First-principles data

Compound	Case	Functional	Remark	Result
reaction Ru(Cp)* → Ru* + (Cp)* on Ru(0001)	-	optB88-vdW//rev-vdW-DF2	this method puts whole depositions too far uphill	reaction energy relative to isolated adsorbed species, without coadsorbate interactions 0.06 eV
the reaction CFCO* → CF* + CO* on Rh(211)	-	optB88-vdW//rev-vdW-DF2	not checked against measurements	reaction energy relative to isolated adsorbed species, without coadsorbate interactions -1.05 eV
Co(0001) with a terrace I density of 4.8 per nm²	etch step *CoI + *I → CoI2(g) (the Co is an adatom, and takes I from the terrace), lateral cell area of 0.84 nm²	RPBE//r²SCAN+rVV10	not checked against measurements; another form of the site takes a further ligand with no barrier; other bonds change too	surface reaction energy before product desorption -0.33 eV
reaction CHC(CF3)O* + O* → CC(CF3)O* + OH* on the Ir(111) surface	-	rev-vdW-DF2	not checked against measurements	reaction energy relative to isolated adsorbed species, without coadsorbate interactions 0.37 eV